| Crystal | Space group | Case | Method | Remark | Result |
|---|---|---|---|---|---|
| alpha-quartz SiO2 | P3221 | Ga on Si's site | DD-RSH-CAM | this charge state isn't settled | nearest-neighbor Ga-O distance (charge state +3) 1.72 angstrom; off-center displacement of Ga (charge state +3) 1.48 angstrom; nearest-neighbor Ga-O distance (charge state +2) 1.70 angstrom; off-center displacement of Ga (charge state +2) 0.13 angstrom; nearest-neighbor Ga-O distance (charge state +1) 1.71 angstrom; off-center displacement of Ga (charge state +1) 0.24 angstrom |
| Cl in place of one Si atom 4.4 Å below the Co/Si-terminated CoSi(100) surface | - | - | RPBE on rescaled rev-vdW-DF2 geometries | the same calculation in rev-vdW-DF2 missed its lab check on pure metals; the clean slab may be magnetic; run without spin, though it may be magnetic | substitutional formation energy E_f (μ_Cl from gaseous HCl minus 1/2 H₂, μ_Si from bulk solid Si) 5.46 eV |